Simulation summary

Crystal	Symmetry	Case	Method	Remark	Result
tetragonal Ti3NbCu2	P4/mmm, #123	-	PBEsol	without LO-TO splitting	ω_max(Γ) 261 cm-1
Mg7Se5Te2	R3m	+2% uniaxial strain along [11-20]	PBEsol	-	conduction-band effective mass 0.18 mₑ
CoCu	P-3m1	-	PBEsol	without LO-TO splitting	ω_max(Γ) 280 cm-1
LuAg2O4	I41/a	on the lattice of LuCu2O4	PBEsol	doubtful: the cells may be in different spin or electronic states, so their differences needn't come from the stated change	density of states within about 0.4 eV of the Fermi energy 0.486 states/eV per atom
tetragonal Pd4Si	P4/nmm, #129	+1.2% shear, axes [100] and [001]	MS1	-	density of states within about 0.2 eV of the Fermi energy 0.390 states/eV per atom
post-aragonite calcium carbonate	Pmmn, #59	-	rSCAN	-	calculated E_gap 4.94 eV
monoclinic Fe3Rh2PtNi2	Cm, #8	-	PBEsol	-	magnetization M 1.31 μB per atom
Y2Ni3ZnGe4	P-4m2	at 16 GPa	HSE06	-	density of states within about 0.2 eV of the Fermi energy 0.239 states/eV per atom